Computed values

When rhombohedral BiSbSeTe$_2$ [R3m, No. 160] is calculated with PBE+D3(BJ), the average volume per atom is 30.7 Å³ per atom. When tetragonal SiHfCN [P4/mmm, No. 123] is calculated with PBE (remark: without LO-TO splitting), the highest Γ-point phonon frequency is 588 1/cm. We ran r2SCAN on Zr2InC MAX phase [P63/mmc] (+1% biaxial strain in the (0001) plane) (remark: doubtful: the average over energy may be far from the value at the Fermi level itself, and can even change the other way) and found that its electronic density of states near the Fermi level (within about 0.2 eV) is 0.266 states/eV per atom. When monoclinic Au$_7$In$_3$ [C2, No. 5] is calculated with PBE+D3(BJ), the calculated energy gap is 0.00 eV.